We ran r2SCAN+rVV10 on C15H14N4O6 in P-1, #2 and found that its effective mass of electrons at an angle of 25° to the crystallographic b axis is 8.2 mₑ and its electron effective mass along an axis tilted 14 degrees from [011] is 18 mₑ.
When GaFeCu2O4 in P-3m1, #164 is calculated with r2SCAN+U, the ab-plane effective electron mass is 2.1 mₑ.
We ran r2SCAN+rVV10 on C24H22Br6N4O2Pt in P-1, #2 and found that its electron mass parallel to the b-axis is 1.3 mₑ and its electron effective mass at 9° from the c axis is 5.3 mₑ.
We ran r²SCAN on Bi4SrSi3O13 in P6_3, #173 and found that its ab-plane effective electron mass is 3.0 mₑ and its conduction-band effective mass along c is 1.4 mₑ.
When RbAs4O6At in P6/mmm, #191 is calculated with r2SCAN+rVV10, the ab-plane effective electron mass is 0.33 mₑ and the conduction-band effective mass along c is 0.97 mₑ.
When CdNa2GeS4 in I-4, #82 is calculated with r2SCAN+rVV10, the ab-plane effective electron mass is 0.33 mₑ and the conduction-band effective mass along c is 0.34 mₑ.
Experiment gives WO3 (P21/c) an electron mass of 0.9 m_e (298 K, approximate value). We ran r²SCAN on monoclinic WO3 in P21/c and found that its electron effective mass me* along the a direction is 0.28 mₑ, its electron mass parallel to the b-axis is 0.35 mₑ and its electron effective mass perpendicular to the ab plane is 47 mₑ.
When EuTiO3Br in C2/m is calculated with r²SCAN, the electron mass parallel to the b-axis is 3.6 mₑ, the electron effective mass in a direction tilted 14 degrees from the a axis is 6.3 mₑ and the me* at 14° from the ab-plane normal is 14 mₑ.
We ran r2SCAN+U on PdCoSr2O5 in Cmc2_1, #36 and found that its electron effective mass me* along the a direction is 0.67 mₑ, its conduction-band effective mass along c is 1.1 mₑ and its electron mass parallel to the b-axis is 42 mₑ.
When U2CeK3Se6 in C2/m, #12 is calculated with r2SCAN+rVV10, the electron effective mass me* along the a direction is 0.40 mₑ, the electron mass parallel to the b-axis is 0.41 mₑ and the electron effective mass perpendicular to the ab plane is 0.76 mₑ.
When Sr6CdHfB6O18 in R-3, #148 is calculated with r²SCAN, the ab-plane effective electron mass is 0.64 mₑ and the conduction-band effective mass along c is 0.70 mₑ.
When C12H10Br3N3O2 in P-1, #2 is calculated with r2SCAN+rVV10, the electron effective mass along an axis tilted 6 degrees from [1−1−1] is 1.6 mₑ, the electron effective mass in a direction tilted 7 degrees from the a axis is 14 mₑ and the electron effective mass along an axis tilted 10 degrees from [01−1] is 45 mₑ.
We ran r2SCAN+U on lithium nickel phosphate (LiNiPO4) in Pnma, #62 and found that its electron mass parallel to the b-axis is 3.0 mₑ and its electron effective mass me* along the a direction is 23 mₑ.
We ran r2SCAN+rVV10 on TeSO5 in P-1, #2 and found that its electron effective mass m* along a direction tilted 13° from the reciprocal axis b* is 4.0 mₑ, its electron effective mass in a direction tilted 13 degrees from the a axis is 8.1 mₑ and its me* at 13° from the ab-plane normal is 12 mₑ.
We ran r²SCAN on silver lanthanum molybdate (LaAgMo2O8) in I-4, #82 and found that its ab-plane effective electron mass is 1.3 mₑ and its conduction-band effective mass along c is 24 mₑ.
When U3Ag2S8 in C2/m, #12 is calculated with r2SCAN+rVV10, the electron mass parallel to the b-axis is 0.26 mₑ, the me* at 3° from the ab-plane normal is 5.1 mₑ and the electron effective mass in a direction tilted 3 degrees from the a axis is 10 mₑ.